At the DD-r2SCANH with spin-orbit coupling level, Ca4Au2Se3 (space group P-3m1) shows a DD-r²SCANH direct–fundamental gap difference E<sub>g</sub>,dir − E<sub>g</sub> of 0.58 eV.
According to DD-r2SCANH with spin-orbit coupling, wolframite indium niobate has a DD-r²SCANH direct–fundamental gap difference E<sub>g</sub>,dir − E<sub>g</sub> of 0.13 eV.
At the DD-r2SCANH with spin-orbit coupling level, bixbyite indium oxide shows a DD-r²SCANH direct–fundamental gap difference E<sub>g</sub>,dir − E<sub>g</sub> of 0.00 eV.
According to DD-r2SCANH with spin-orbit coupling, PdGa5Al3O14 (space group P1) has a DD-r²SCANH direct–fundamental gap difference E<sub>g</sub>,dir − E<sub>g</sub> of 0.07 eV.
At the DD-r2SCANH with spin-orbit coupling level, InO (indium monoxide) (space group No. 139) shows a DD-r²SCANH direct–fundamental gap difference E<sub>g</sub>,dir − E<sub>g</sub> of 0.00 eV.
According to DD-r2SCANH with spin-orbit coupling, Tl<sub>4</sub>HfS<sub>4</sub> (space group No. 2) has a DD-r²SCANH direct–fundamental gap difference E<sub>g</sub>,dir − E<sub>g</sub> of 0.08 eV.
At the DD-r2SCANH with spin-orbit coupling level, Li2CdTiTe4 (space group I-42m) shows a DD-r²SCANH direct–fundamental gap difference E<sub>g</sub>,dir − E<sub>g</sub> of 0.52 eV.
At the DD-r2SCANH with spin-orbit coupling level, GeS (germanium monosulfide) (space group No. 26) shows a DD-r²SCANH direct–fundamental gap difference E<sub>g</sub>,dir − E<sub>g</sub> of 0.28 eV.
According to DD-r2SCANH, SmOBr (samarium oxybromide) (space group No. 129) (remark: 4f levels left out) has a DD-r²SCANH direct–fundamental gap difference E<sub>g</sub>,dir − E<sub>g</sub> of 0.00 eV.
At the DD-r2SCANH with spin-orbit coupling level, Ba<sub>2</sub>Cu<sub>2</sub>ThSe<sub>5</sub> (space group No. 12) shows a DD-r²SCANH direct–fundamental gap difference E<sub>g</sub>,dir − E<sub>g</sub> of 0.15 eV.
According to DD-r2SCANH with spin-orbit coupling, LiSr<sub>3</sub>AlAs<sub>2</sub>Se<sub>2</sub> (space group No. 10) has a DD-r²SCANH direct–fundamental gap difference E<sub>g</sub>,dir − E<sub>g</sub> of 0.00 eV.
At the DD-r2SCANH with spin-orbit coupling level, Mg3TeSe2 (space group P-3m1) shows a DD-r²SCANH direct–fundamental gap difference E<sub>g</sub>,dir − E<sub>g</sub> of 0.99 eV.